Calculated properties

r2SCAN predicts that KCd13 [Fm-3c] (remark: doubtful: the k-mesh, or the interpolation on it, may be too coarse) has a density of states within about 0.4 eV of the Fermi level of 0.206 states/eV per atom. PBE0@PBE gives the chalcopyrite ZnGeP₂ (110) surface (5.8 Å film) an electron affinity of 4.78 eV. Experimentally, ZnGeP2 (I-42d) has an electron affinity of 3.5 eV. PBE gives the neutral Pt vacancy (V_Pt) in Rb₂PtS₂ [Immm, #71] (35-atom cell) (remark: doubtful) a net spin moment of the cell of 1.911 μB. PBEsol gives the K₂MoCl₆ (111) surface [Fm-3m, #225] (16.8 Å film) (remark: doubtful) a density of states within about 0.2 eV of the Fermi level of 0.588 states/eV per atom and a spin polarisation near the Fermi level of 100 %. LDA gives the neutral Si vacancy (V_Si) (next to 2 Pd and 4 Pt) in PtPdGeSi [Pm, #6] (32-atom cell) a density of states within about 0.4 eV of the Fermi level of 0.257 states/eV per atom. PBE+D3(BJ) predicts that Ga₂Al₄As₂PSb₃ [Pm, #6] has a hole mass (harmonic mean over directions) of 0.162 m_e and an energy of mixing from Ga2Al4As3Sb3 and Ga2Al4P3Sb3 in the Pm structure of 1.526 meV/atom. PBEsol gives the Pb₇S₆Se (110) surface [C2/m, #12] (8.3 Å film) (remark: doubtful: it includes the strain energy of another functional's geometry) a surface energy of 0.41 J/m². AM05 gives the Ruddlesden-Popper Sr₂MnO₄ (001) surface (12.5 Å film) (remark: not the ground state; doubtful) a density of states within about 0.2 eV of the Fermi level of 0.147 states/eV per atom and a spin polarisation near the Fermi level of 99.35 %. PBEsol gives the NiSi (010) surface [Pmmn, #59] (9.8 Å film) a work function of 4.98 eV. Measurements on NiSi (Pnma) find a work function of 4.84 eV (approximate value). SevenNet-0 (machine-learned potential) predicts that Co₂PdNi [Pmmm, #47] has a bulk modulus of 208 GPa. r2SCAN gives a neutral Ti-on-Zr antisite defect (Ti_Zr) in ZrTiSi₂ [Pmc2₁, #26] (32-atom cell, from the pure elements) a formation energy of 0.36 eV. WC gives the SiO₂ (10-10) surface [R32, #155] (9.3 Å film) (remark: doubtful: it includes the strain energy of another functional's geometry) a surface energy of 1.19 J/m². Experimentally, SiO2 (quartz, P3121) has a surface energy of 1.03 J/m² (single crystal, (10-10) face, fracture surface energy). SevenNet-0 (machine-learned potential) predicts that the ScGaAl₂P₄ (110) surface [P4/mmm, #123] (5.2 Å film) has a surface energy of 0.45 J/m². GFN1-xTB (tight binding) gives InGa3AlP4As [Cm] a volume of 22.8 Å³ per atom. PBE gives ScAlO₃ [R-3, #148] a hole mass (harmonic mean over directions) of 2.034 m_e. LDA predicts that a freestanding sheet of MnSnH₃ [Cmcm, #63] (2 layers) (remark: doubtful) has a cleavage energy of 0.34 J/m². PBE predicts that the neutral O vacancy (V_O) (12-fold site) in LaYO₃ [P3m1, #156] (30-atom cell) has a mean outward shift of the defect site's first shell of neighbours of 0.024 Å and a largest shift of a host atom of 0.090 Å. optB86b-vdW predicts that a freestanding sheet of alpha-GeSe [Pnma, #62] (1 layer) (remark: doubtful: it includes the strain energy of another functional's geometry) has a formation energy of -0.14 eV per atom. LDA gives the Cu3Au-type PtNi₃ (111) surface (4.2 Å film) a work function of 5.58 eV. PBEsol predicts that the PbSO₃ (010) surface [P2₁/m, #11] (8.0 Å film) has an electron affinity of 3.46 eV. PBE gives the Rh (001) surface (3.8 Å film) (remark: doubtful: it includes the strain energy of another functional's geometry) a surface energy of 2.39 J/m². PBEsol gives Cu₃VSeS₃ [R3m, #160] a mean electron effective mass of 1.60 electron masses. PBE+D4 gives the HgCd₂S₂Se (11-20) surface [P3m1, #156] (4.2 Å film) an ionization potential of 5.72 eV. PBEsol predicts that the rutile TiO₂ (100) surface (9.2 Å film) has a mean distance to the nearest neighbour of 1.842 Å, a distance between the film's outermost nuclei of 8.784 Å and a shortest distance between two atoms of 1.822 Å.